Computed values

Compound  Symmetry  System  Theory  Remark  Surface energy [J/m2]
Co4 Ge4 Sn2 Y1  I$\bar{4}$2m, tetragonal  (001) facet, 12.5 Å thick layer  HSE06  doubtful: it includes the strain energy of another functional's geometry  1.46